DFT results

We ran ωB97M-V/SMD//B3LYP-D4 on the aqueous cleavage of the Ge-N bond of Ge(OH)3-NHGeH3 (a cluster model of germanium oxynitride) by HF (3 further explicit waters, etchant at 1 mol/L, associative path) (remark: this method missed its lab check) and found that its relative electronic energy of the pre-reactive complex (separated reactants set to zero) is -67.5 kJ/mol, its electronic energy of transition state 1 (germanium–fluorine bond formation) referenced to the infinitely separated reactants is -56.2 kJ/mol, its E_elec rel. to isolated reactants (INT, adduct) is -107.2 kJ/mol, its electronic energy of the second saddle point (Ge-N breaking) relative to the separated-reactant asymptote is -57.2 kJ/mol and its electronic energy change from the isolated reactants to the product complex is -115.0 kJ/mol. We ran ωB97M-V/SMD//B3LYP-D4 on the oxidative attack of peracetic acid on the Si–Ge bond of Si(OH)3–GeH3 (a cluster mimicking SiGe) in aqueous medium (3 further explicit waters, etchant at 1 mol/L, multistep oxidation) (remark: this method missed its lab check) and found that its relative electronic energy of the pre-reactive complex (separated reactants set to zero) is -46.9 kJ/mol, its electronic energy of the first transition state (Si–O bond formation with hydrogen transfer) with respect to the isolated reactants is 11.1 kJ/mol, its electronic energy of the first intermediate (adduct) relative to the separated reactants is -2.3 kJ/mol, its electronic energy of the second transition state (hydrogen transfer) with respect to the isolated reactants is -2.3 kJ/mol, its INT2 (adduct) electronic energy relative to infinitely separated reactants is -16.4 kJ/mol and its electronic energy of the third transition state relative to the separated reactants (Ge-O forms, Si-Ge breaks, O-O breaks and H transfer) is 12.5 kJ/mol. When the aqueous cleavage of the Si-O bond of Si(OH)3-OSi(OH)3 (a cluster model of SiO2) by HF with HCl (3 further explicit waters, etchant at 1 mol/L, its parts already together, associative path) is calculated with ωB97M-V/SMD//B3LYP-D4 (remark: this method missed its lab check), the relative electronic energy of the pre-reactive complex (separated reactants set to zero) is -72.9 kJ/mol, the electronic energy of the first transition state (Si–F bond formation with hydrogen transfer) with respect to the isolated reactants is -35.5 kJ/mol, the electronic energy of the first intermediate (adduct) relative to the separated reactants is -60.2 kJ/mol, the electronic energy of the second transition state (hydrogen transfer) with respect to the isolated reactants is -56.1 kJ/mol, the INT2 (adduct) electronic energy relative to infinitely separated reactants is -64.1 kJ/mol and the electronic energy of the third transition state (Si–O bond breaking) with respect to the separated reactants is -56.4 kJ/mol. We ran ωB97M-V/SMD//B3LYP-D4 on the aqueous cleavage of the Si-N bond of Si(NHSiH3)3-NH2 (a cluster model of silicon nitride) by H2F3⁻ (3 further explicit waters, etchant at 1 mol/L, associative path) (remark: this method missed its lab check) and found that its relative electronic energy of the pre-reactive complex (separated reactants set to zero) is -71.4 kJ/mol, its electronic energy of transition state 1 (silicon–fluorine bond formation) referenced to the infinitely separated reactants is -62.5 kJ/mol, its E_elec rel. to isolated reactants (INT, adduct) is -130.5 kJ/mol, its electronic energy of TS2 (Si-N bond cleavage and H transfer) relative to the separated reactants is -89.0 kJ/mol and its electronic energy change from the isolated reactants to the product complex is -178.1 kJ/mol.